1. gaseous RuEt, name: ethylruthenium: binary-encounter-Bethe (BEB) theory on Hartree-Fock orbitals with an ωB97M-V threshold (remark: not checked against measurements; Hartree-Fock's electronic state may differ from DFT's; a species has a lower, rearranged form) total electron-impact ionization cross section Q_ion(50 eV) 11.7 Å², total electron-impact ionization cross section Q_ion(70 eV) 12.2 Å², total electron-impact ionization cross section Q_ion(100 eV) 11.7 Å², total electron-impact ionization cross section Q_ion(200 eV) 9.32 Å², total electron-impact ionization cross section Q_ion(500 eV) 5.50 Å², total electron-impact ionization cross section Q_ion(1000 eV) 3.34 Å²
2. gaseous SnH2Me, name: dihydrido(methyl)tin: binary-encounter-Bethe (BEB) theory on Hartree-Fock orbitals with an ωB97M-V threshold (remark: not checked against measurements) total electron-impact ionization cross section Q_ion(50 eV) 8.13 Å², total electron-impact ionization cross section Q_ion(70 eV) 8.11 Å², total electron-impact ionization cross section Q_ion(100 eV) 7.50 Å², total electron-impact ionization cross section Q_ion(200 eV) 5.54 Å², total electron-impact ionization cross section Q_ion(500 eV) 3.07 Å², total electron-impact ionization cross section Q_ion(1000 eV) 1.82 Å²
3. gaseous MoCp2Cl, name: chlorobis(cyclopentadienyl)molybdenum: binary-encounter-Bethe (BEB) theory on Hartree-Fock orbitals with an ωB97M-V threshold (remark: not checked against measurements; its ionization threshold is unsure; Hartree-Fock's electronic state may differ from DFT's) total electron-impact ionization cross section Q_ion(50 eV) 28.3 Å², total electron-impact ionization cross section Q_ion(70 eV) 29.8 Å², total electron-impact ionization cross section Q_ion(100 eV) 28.9 Å², total electron-impact ionization cross section Q_ion(200 eV) 22.8 Å², total electron-impact ionization cross section Q_ion(500 eV) 13.3 Å², total electron-impact ionization cross section Q_ion(1000 eV) 8.06 Å²
4. gaseous HfH2, name: hafnium dihydride: binary-encounter-Bethe (BEB) theory on Hartree-Fock orbitals with an ωB97M-V threshold (remark: not checked against measurements; Hartree-Fock's electronic state may differ from DFT's; spin-contaminated) total electron-impact ionization cross section Q_ion(50 eV) 7.00 Å², total electron-impact ionization cross section Q_ion(70 eV) 6.79 Å², total electron-impact ionization cross section Q_ion(100 eV) 6.19 Å², total electron-impact ionization cross section Q_ion(200 eV) 4.54 Å², total electron-impact ionization cross section Q_ion(500 eV) 2.53 Å², total electron-impact ionization cross section Q_ion(1000 eV) 1.51 Å²
5. gaseous ZrCpF2, name: (cyclopentadienyl)difluorozirconium: binary-encounter-Bethe (BEB) theory on Hartree-Fock orbitals with an ωB97M-V threshold (remark: not checked against measurements; Hartree-Fock's electronic state may differ from DFT's) total electron-impact ionization cross section Q_ion(50 eV) 14.4 Å², total electron-impact ionization cross section Q_ion(70 eV) 15.7 Å², total electron-impact ionization cross section Q_ion(100 eV) 15.7 Å², total electron-impact ionization cross section Q_ion(200 eV) 13.0 Å², total electron-impact ionization cross section Q_ion(500 eV) 7.95 Å², total electron-impact ionization cross section Q_ion(1000 eV) 4.91 Å²
6. gaseous RuBr(CO)4, name: bromotetracarbonylruthenium: binary-encounter-Bethe (BEB) theory on Hartree-Fock orbitals with an ωB97M-V threshold (remark: not checked against measurements; Hartree-Fock's electronic state may differ from DFT's) total electron-impact ionization cross section Q_ion(50 eV) 16.4 Å², total electron-impact ionization cross section Q_ion(70 eV) 18.0 Å², total electron-impact ionization cross section Q_ion(100 eV) 18.1 Å², total electron-impact ionization cross section Q_ion(200 eV) 15.1 Å², total electron-impact ionization cross section Q_ion(500 eV) 9.30 Å², total electron-impact ionization cross section Q_ion(1000 eV) 5.75 Å²
7. gaseous Ge(NMe2)3, name: tris(dimethylamido)germanium: binary-encounter-Bethe (BEB) theory on Hartree-Fock orbitals with an ωB97M-V threshold (remark: not checked against measurements) total electron-impact ionization cross section Q_ion(50 eV) 24.9 Å², total electron-impact ionization cross section Q_ion(70 eV) 26.5 Å², total electron-impact ionization cross section Q_ion(100 eV) 25.8 Å², total electron-impact ionization cross section Q_ion(200 eV) 20.4 Å², total electron-impact ionization cross section Q_ion(500 eV) 12.0 Å², total electron-impact ionization cross section Q_ion(1000 eV) 7.24 Å²
8. gaseous Ru(EtCp)Me, name: (ethylcyclopentadienyl)(methyl)ruthenium: binary-encounter-Bethe (BEB) theory on Hartree-Fock orbitals with an ωB97M-V threshold (remark: not checked against measurements; Hartree-Fock's electronic state may differ from DFT's) total electron-impact ionization cross section Q_ion(50 eV) 23.8 Å², total electron-impact ionization cross section Q_ion(70 eV) 25.1 Å², total electron-impact ionization cross section Q_ion(100 eV) 24.4 Å², total electron-impact ionization cross section Q_ion(200 eV) 19.4 Å², total electron-impact ionization cross section Q_ion(500 eV) 11.4 Å², total electron-impact ionization cross section Q_ion(1000 eV) 6.94 Å²
9. gaseous Mo(CO)3(PH3), name: tricarbonyl(phosphine)molybdenum: binary-encounter-Bethe (BEB) theory on Hartree-Fock orbitals with an ωB97M-V threshold (remark: not checked against measurements; Hartree-Fock's electronic state may differ from DFT's) total electron-impact ionization cross section Q_ion(50 eV) 17.0 Å², total electron-impact ionization cross section Q_ion(70 eV) 18.2 Å², total electron-impact ionization cross section Q_ion(100 eV) 18.0 Å², total electron-impact ionization cross section Q_ion(200 eV) 14.6 Å², total electron-impact ionization cross section Q_ion(500 eV) 8.79 Å², total electron-impact ionization cross section Q_ion(1000 eV) 5.39 Å²
10. gaseous Lu(OH), name: hydroxolutetium: binary-encounter-Bethe (BEB) theory on Hartree-Fock orbitals with an ωB97M-V threshold (remark: not checked against measurements; Hartree-Fock's electronic state may differ from DFT's) total electron-impact ionization cross section Q_ion(50 eV) 6.73 Å², total electron-impact ionization cross section Q_ion(70 eV) 6.83 Å², total electron-impact ionization cross section Q_ion(100 eV) 6.56 Å², total electron-impact ionization cross section Q_ion(200 eV) 5.37 Å², total electron-impact ionization cross section Q_ion(500 eV) 3.49 Å², total electron-impact ionization cross section Q_ion(1000 eV) 2.31 Å²
11. gaseous CaMe, name: methylcalcium: binary-encounter-Bethe (BEB) theory on Hartree-Fock orbitals with an ωB97M-V threshold (remark: not checked against measurements) total electron-impact ionization cross section Q_ion(50 eV) 8.92 Å², total electron-impact ionization cross section Q_ion(70 eV) 8.40 Å², total electron-impact ionization cross section Q_ion(100 eV) 7.46 Å², total electron-impact ionization cross section Q_ion(200 eV) 5.25 Å², total electron-impact ionization cross section Q_ion(500 eV) 2.83 Å², total electron-impact ionization cross section Q_ion(1000 eV) 1.66 Å²
12. gaseous Ni(CO)(PF3), name: carbonyl(trifluorophosphine)nickel: binary-encounter-Bethe (BEB) theory on Hartree-Fock orbitals with an ωB97M-V threshold (remark: not checked against measurements; its ionization threshold is unsure; Hartree-Fock's electronic state may differ from DFT's) total electron-impact ionization cross section Q_ion(50 eV) 8.63 Å², total electron-impact ionization cross section Q_ion(70 eV) 10.2 Å², total electron-impact ionization cross section Q_ion(100 eV) 11.0 Å², total electron-impact ionization cross section Q_ion(200 eV) 10.3 Å², total electron-impact ionization cross section Q_ion(500 eV) 7.08 Å², total electron-impact ionization cross section Q_ion(1000 eV) 4.60 Å²
13. gaseous Ir(CO)4, name: tetracarbonyliridium: binary-encounter-Bethe (BEB) theory on Hartree-Fock orbitals with an ωB97M-V threshold (remark: not checked against measurements; Hartree-Fock's electronic state may differ from DFT's) total electron-impact ionization cross section Q_ion(50 eV) 13.0 Å², total electron-impact ionization cross section Q_ion(70 eV) 14.6 Å², total electron-impact ionization cross section Q_ion(100 eV) 14.9 Å², total electron-impact ionization cross section Q_ion(200 eV) 12.8 Å², total electron-impact ionization cross section Q_ion(500 eV) 7.98 Å², total electron-impact ionization cross section Q_ion(1000 eV) 4.97 Å²
14. gaseous Ti(C5Me5)(OMe)2, name: dimethoxo(pentamethylcyclopentadienyl)titanium: binary-encounter-Bethe (BEB) theory on Hartree-Fock orbitals with an ωB97M-V threshold (remark: not checked against measurements; Hartree-Fock's electronic state may differ from DFT's) total electron-impact ionization cross section Q_ion(50 eV) 33.6 Å², total electron-impact ionization cross section Q_ion(70 eV) 35.9 Å², total electron-impact ionization cross section Q_ion(100 eV) 35.3 Å², total electron-impact ionization cross section Q_ion(200 eV) 28.4 Å², total electron-impact ionization cross section Q_ion(500 eV) 16.8 Å², total electron-impact ionization cross section Q_ion(1000 eV) 10.3 Å²
15. gaseous MoCl3(NCMe)2, name: bis(acetonitrile)trichloromolybdenum: binary-encounter-Bethe (BEB) theory on Hartree-Fock orbitals with an ωB97M-V threshold (remark: not checked against measurements; Hartree-Fock's electronic state may differ from DFT's) total electron-impact ionization cross section Q_ion(50 eV) 25.8 Å², total electron-impact ionization cross section Q_ion(70 eV) 27.2 Å², total electron-impact ionization cross section Q_ion(100 eV) 26.3 Å², total electron-impact ionization cross section Q_ion(200 eV) 20.7 Å², total electron-impact ionization cross section Q_ion(500 eV) 12.1 Å², total electron-impact ionization cross section Q_ion(1000 eV) 7.33 Å²
16. gaseous ZrCpMe2, name: (cyclopentadienyl)dimethylzirconium: binary-encounter-Bethe (BEB) theory on Hartree-Fock orbitals with an ωB97M-V threshold (remark: not checked against measurements; Hartree-Fock's electronic state may differ from DFT's) total electron-impact ionization cross section Q_ion(50 eV) 21.2 Å², total electron-impact ionization cross section Q_ion(70 eV) 22.1 Å², total electron-impact ionization cross section Q_ion(100 eV) 21.3 Å², total electron-impact ionization cross section Q_ion(200 eV) 16.6 Å², total electron-impact ionization cross section Q_ion(500 eV) 9.65 Å², total electron-impact ionization cross section Q_ion(1000 eV) 5.82 Å²